Simulation summary

Compound  Symmetry  Functional  Bulk elastic modulus [GPa]
V₄MoSn  Amm2, #38  MACE-MPA-0 (machine-learned potential)  162